First-principles data

Formula	Functional	Unrelaxed work of adhesion [J/m^2]	Sheet-to-surface distance [Å]	Work function Φ of the contact [eV]	Vacuum level change (sheet-covered minus bare surface) [eV]
monolayer α-In2Se3 (tetrahedral In down) in contact with Au(100)	r²SCAN+rVV10	0.553	2.73	5.14	0.613
monolayer MoSSe (S side down) in contact with NiAl(110)	r²SCAN+rVV10	0.876	2.33	4.87	-0.655